Calculated properties

Calculations on Cs2Mg3H8 [C2/m] with r²SCAN yield a magnetic moment of 0.00 μB per atom.
Calculations on a Pt (100) (Fm-3m)/La2O2Se (01-11) (P-3m1) Schottky contact with r2SCAN+rVV10 with HSE06 band edges (remark: this method failed a lab check: a barrier's change between two metals on one substrate) yield an n-type Schottky barrier height of 2.04 eV and a p-type Schottky barrier height of 1.22 eV.
Calculations on the La2O2Te (101) (I4/mmm)/CaSO4 (001) (Cmcm) heterojunction, coincidence cell 2 with r2SCAN+rVV10 with HSE06 band edges yield a ΔEv (La2O2Te relative to CaSO4) of 4.41 eV and a ΔEc (La2O2Te relative to CaSO4) of -1.19 eV.
Calculations on the Cu2WS4 (001) (I-42m)/ZnO (11-20) (P63mc) heterojunction with r2SCAN+rVV10 with HSE06 band edges yield a ΔEv (Cu2WS4 relative to ZnO) of -0.190 eV and a ΔEc (Cu2WS4 relative to ZnO) of -0.410 eV.
Calculations on Fm-3m Au(100) on Pnma SrZrO3(010) with r2SCAN+rVV10 (remark: this method failed a lab check: work of separation) yield a work of interfacial separation of 1.15 J m-2.
Calculations on antiperovskite Sc3InN with r²SCAN yield a magnetic moment of 0.00 μB per atom.
Calculations on the Si3Ge (112) (P-4m2) [diamond structure (110)]/Sr2Nb2O7 (010) (Cmc21) heterojunction with r2SCAN+rVV10 with HSE06 band edges yield a ΔEv (Si3Ge relative to Sr2Nb2O7) of 3.53 eV and a ΔEc (Si3Ge relative to Sr2Nb2O7) of 0.307 eV.
Calculations on the Nd2O2Se (01-11) (P-3m1)/Cu2MgSiS4 (010) (Pmn21) heterojunction with r2SCAN+rVV10 with HSE06 band edges (remark: 4f levels left out) yield a ΔEv (Nd2O2Se relative to Cu2MgSiS4) of 0.136 eV and a ΔEc (Nd2O2Se relative to Cu2MgSiS4) of 0.0110 eV.
Calculations on Pt (111) (Fm-3m)/In6WO12 (0001) (R-3) with r2SCAN+rVV10 yield a shortest film–substrate distance of 2.02 Å and an interface dipole Δ of 0.521 eV.
Calculations on P2/c InNbO4(11-1) on C2221 BaNb2O6(001) with r2SCAN+rVV10 yield a work of interfacial separation of 1.49 J m-2, a shortest film–substrate distance of 1.92 Å and an interface dipole Δ of 0.562 eV.
With r2SCAN+rVV10, we obtain for GeAsSe (001) (Pnna)/Ca2Ta2O7 (100) (Fd-3m) a work of interfacial separation of 0.312 J m-2 and a shortest film–substrate distance of 2.55 Å.
With r2SCAN+rVV10, we obtain for Au (100) (Fm-3m)/IrAs3 (100) (Im-3) (remark: this method failed a lab check: work of separation) a work of interfacial separation of 1.78 J m-2.
Calculations on the MoS2 (0001) (P63/mmc)/RbO (011) (Immm) heterojunction, coincidence cell 2 with r2SCAN+rVV10 with HSE06 band edges yield a ΔEv (MoS2 relative to RbO) of -0.333 eV and a ΔEc (MoS2 relative to RbO) of -2.39 eV.
With HSE06 with r2SCAN's spin-orbit shift, we obtain for HfSSe on Mo0.75W0.25Te2 a calculated band gap Eg of Mo0.75W0.25Te2 of 1.33 eV and a calculated band gap Eg of HfSSe of 1.41 eV.
Calculations on Al2Ge2O7 (110) (C2/c)/CsPbBr3 (110) (Pm-3m) with r2SCAN+rVV10 yield a work of interfacial separation of 0.681 J m-2, a shortest film–substrate distance of 2.23 Å and an interface dipole Δ of -0.321 eV.
Calculations on the AgScO2 (11-20) (R-3m)/TiO2 (100) (P42/mnm) heterojunction with r2SCAN+rVV10 with HSE06 band edges yield a ΔEv (AgScO2 relative to TiO2) of 0.794 eV and a ΔEc (AgScO2 relative to TiO2) of 0.942 eV.
With r2SCAN+rVV10, we obtain for CdSe (10-10) (P63mc)/BiSe2 (10-1) (C2/m) a shortest film–substrate distance of 2.65 Å.
With r2SCAN+rVV10, we obtain for CdCN2 (01-12) (R-3m)/Ar (100) (Fm-3m) a work of interfacial separation of 0.127 J m-2, a shortest film–substrate distance of 3.36 Å and an interface dipole Δ of 0.238 eV.
With r2SCAN+rVV10, we obtain for I41/amd Sn(100) on P63/mmc Ti3Al(10-10) a work of interfacial separation of 2.95 J m-2, a shortest film–substrate distance of 2.66 Å and a ΔΦ (Sn relative to Ti3Al) of 0.497 eV.
With dielectric-dependent PBE0, we obtain for the interface between Nb0.6Ga0.4O2.1 and 4H-SiC (remark: a learned potential made the glass) a calculated insulator band gap of 5.55 eV.
Calculations on the NaCa4B3N6 (310) surface [Im-3m] with r²SCAN yield a surface energy per unit area of 1.23 J m-2.
With r2SCAN+rVV10 with HSE06 band edges, we obtain for R-3 CaPtF6(01-12) on P63mc GaN(11-20) a ΔEv (CaPtF6 relative to GaN) of -2.26 eV and a ΔEc (CaPtF6 relative to GaN) of -0.812 eV.
Calculations on HgIn (10-14) (R-3m)/MoB2 (01-12) (R-3m) with r2SCAN+rVV10 yield a work of interfacial separation of 2.38 J m-2, a shortest film–substrate distance of 2.42 Å and a ΔΦ (HgIn relative to MoB2) of -0.00412 eV.
Calculations on CuTe (001) (Pmmn)/CoS2 (100) (Pa-3) with r2SCAN+rVV10 yield a work of interfacial separation of 0.297 J m-2, a shortest film–substrate distance of 3.30 Å and a ΔΦ (CuTe relative to CoS2) of -0.0390 eV.
With r2SCAN+rVV10, we obtain for VH2 (111) (Fm-3m)/NiAl (111) (Pm-3m) a work of interfacial separation of 2.47 J m-2, a shortest film–substrate distance of 1.58 Å and a ΔΦ (VH2 relative to NiAl) of 0.112 eV.
With r2SCAN+rVV10, we obtain for ZrSi2 (021) (Cmcm)/TlInTe2 (100) (I4/mcm) a shortest film–substrate distance of 2.60 Å and an interface dipole Δ of 0.215 eV.
With r2SCAN+rVV10 with HSE06 band edges, we obtain for Pnna GeAsSe(001) on Fm-3m Xe(111) a ΔEv (GeAsSe relative to Xe) of 1.96 eV and a ΔEc (GeAsSe relative to Xe) of -2.74 eV.
Calculations on HoTl (110) (Pm-3m)/ZnTe (110) (F-43m) with r2SCAN+rVV10 yield a shortest film–substrate distance of 2.73 Å and an interface dipole Δ of -0.468 eV.
With r2SCAN+rVV10, we obtain for a Pt (111)/YAlO3 (001) stack (remark: this method failed a lab check: a work of adhesion's change between two substrates) a work of separation (WoS) of 1.54 J m-2, a W_adh (upper limit 2 × metal surface energy) of 1.54 J m-2 and a Young–Dupré contact angle of 105 °.
With r2SCAN+rVV10, we obtain for ZnSe2 (110) (Pa-3)/CuGaTe2 (110) (I-42d) a work of interfacial separation of 0.600 J m-2, a shortest film–substrate distance of 2.45 Å and an interface dipole Δ of -0.0790 eV.
With HSE06 + spin-orbit coupling, we obtain for the GaAs/In0.375Ga0.625As0.4375P0.5625 interface grown on GaAs(001) a ΔEc (In0.375Ga0.625As0.4375P0.5625 relative to GaAs) of -0.00828 eV, a ΔEv (GaAs relative to In0.375Ga0.625As0.4375P0.5625) of 0.180 eV, a calculated band gap Eg of GaAs of 1.30 eV and a calculated band gap Eg of In0.375Ga0.625As0.4375P0.5625 of 1.48 eV.
With r2SCAN+rVV10, we obtain for F-43m ScPtSb(110) on F-43m AlSb(110) a work of interfacial separation of 1.84 J m-2, a shortest film–substrate distance of 2.70 Å and an interface dipole Δ of 0.0946 eV.